Calculated properties

Compound  Space group  Method  Remark  Highest phonon wavenumber at q = 0 (without LO–TO splitting) [cm^-1]
lithium cyanide  Pnma, no. 62  r²SCAN  without LO-TO splitting  2174
tungsten trioxide  P63/m, no. 176  r²SCAN  without LO-TO splitting  1052
zirconium nitride fluoride  R-3m, no. 166  r2SCAN+D4  without LO-TO splitting  652
SrS4O13  P1, no. 1  r2SCAN+rVV10  without LO-TO splitting  1468
La3SbO7  Cmcm, no. 63  r²SCAN  without LO-TO splitting  725
LiMgN  F-43m  r²SCAN  without LO-TO splitting  498
Tl2Se2S  Cmc21, no. 36  r2SCAN+rVV10  without LO-TO splitting  345
TaNS  Pmmn, no. 59  r2SCAN+rVV10  without LO-TO splitting  735
NaBe4P3  P4/mmm, no. 123  r2SCAN+rVV10  without LO-TO splitting  632
tantalum dioxybromide  Cmcm, no. 63  r2SCAN+D4  without LO-TO splitting  849
LiAs4O6Br  C2/m  r2SCAN+rVV10  without LO-TO splitting  801
thallium fluoride  Pmmn, no. 59  r2SCAN+rVV10  without LO-TO splitting  215